Compound & Symmetry & Method & Remark & Maximum local magnetic moment [μB] & Magnetisation μ$_{0M}$ [T] & Absolute value of the spin polarization at E$_{F}$ [%] & Energetic preference for ferromagnetism over the lowest-lying alternative ordering [meV per magnetic atom] \\
\hline
Ti2CuIn & I4/mmm & r2SCAN+rVV10 & - & 0.88 & 0.00 & 0.00 & -17 \\
Mg$_{3}$PaN$_{4}$ & P2/c, #13 & r2SCAN meta-GGA & - & 0.23 & 0.12 & 56 & 4 \\
Sc31VAg32 & Im-3m & r2SCAN meta-GGA & - & 2.81 & 0.03 & 0.00 & 9 \\
Ni4Si & Cmmm & r2SCAN meta-GGA & the magnetic order is undecided & 0.36 & 0.21 & 47 & 3 \\